β-Ga<sub>2</sub>O<sub>3</sub>, S<sub>O</sub> defect, threefold (two octahedral Ga neighbors) O site, charge +2, S relaxed off the site, no free-carrier scattering, 1e20 defects/cm³, averaged over directions by HSE06 (partly with r2SCAN force constants) + T-matrix and Boltzmann transport (remark: the same calculation in r2SCAN missed its lab check on dopants that give free carriers; the defect's scattering is probably a little low) → lattice thermal conductivity κ<sub>L</sub> at 300 K including only the force-constant perturbation of the defect 13.2 W m-1 K-1
ZnInGaO<sub>4</sub> (space group R3m, #160), Ge<sub>Ga</sub> defect, ordered model, charge +1, no free-carrier scattering, 1e20 defects/cm³ by PBEsol (partly with r2SCAN force constants) + T-matrix and Boltzmann transport (remark: the same calculation in r2SCAN missed its lab check on dopants that give free carriers; the defect's scattering is probably a little low; the real, disordered material conducts heat much less well) → phonon thermal conductivity parallel to the c-axis at T = 300 K 16.5 W m-1 K-1
α-Al2O3 (space group R-3c), H on O's site, charge -2, 1 unpaired electron, H relaxed off the site, like an interstitial beside a vacancy, no free-carrier scattering, 1e20 defects/cm³, averaged over directions by r2SCAN + T-matrix and Boltzmann transport (remark: this method missed its lab check on dopants that give free carriers; the defect's scattering is probably a little low; leaves out scattering by the defect's spin or reorientation) → lattice thermal conductivity κ<sub>L</sub> at 300 K including only the force-constant perturbation of the defect 24.8 W m-1 K-1
4H-SiC (space group P63mc), interstitial Zn, 4H polytype, neutral, 1e20 defects/cm³, averaged over directions by r2SCAN + T-matrix and Boltzmann transport (remark: this method missed its lab check) → lattice thermal conductivity at 300 K with defect scattering from force-constant changes only (defect mass neglected) 258 W m-1 K-1
GaN, Si<sub>N</sub> defect, neutral, 1 unpaired electron, 1e20 defects/cm³, averaged over directions by HSE06 (partly with r2SCAN force constants) + T-matrix and Boltzmann transport (remark: the same calculation in r2SCAN missed its lab check; leaves out scattering by the defect's spin or reorientation; the change in the bonds probably reaches beyond the atoms calculated; from a small supercell, whose images affect the defect strongly) → phonon thermal conductivity at 300 K with the defect's mass mismatch but unchanged force constants 233 W m-1 K-1, lattice thermal conductivity κ<sub>L</sub> at 300 K including only the force-constant perturbation of the defect 74.3 W m-1 K-1
zinc-blende GaSb (space group F-43m), Sn on Sb's site, charge -1, no free-carrier scattering, 1e20 defects/cm³ by r2SCAN + T-matrix and Boltzmann transport (remark: this method missed its lab check on dopants that give free carriers) → phonon thermal conductivity at 300 K with the defect's mass mismatch but unchanged force constants 36.2 W m-1 K-1
InAs, Bi<sub>As</sub> defect, neutral, 1e20 defects/cm³ by r2SCAN + T-matrix and Boltzmann transport (remark: this method missed its lab check; the host's gap nearly or wholly closes in this functional) → lattice thermal conductivity (T = 300 K, boundary mean free path Λ<sub>b</sub> = 20 nm) 2.76 W m-1 K-1, lattice thermal conductivity (T = 300 K, boundary mean free path Λ<sub>b</sub> = 100 nm) 5.25 W m-1 K-1, lattice thermal conductivity (T = 300 K, boundary mean free path Λ<sub>b</sub> = 1000 nm) 9.04 W m-1 K-1
bixbyite In<sub>2</sub>O<sub>3</sub>, C<sub>i</sub> defect, charge +4, no free-carrier scattering, 1e20 defects/cm³ by PBEsol (partly with r2SCAN force constants) + T-matrix and Boltzmann transport (remark: the same calculation in r2SCAN missed its lab check on dopants that give free carriers; the defect's scattering is probably a little low) → lattice thermal conductivity at 300 K with defect scattering from force-constant changes only (defect mass neglected) 8.15 W m-1 K-1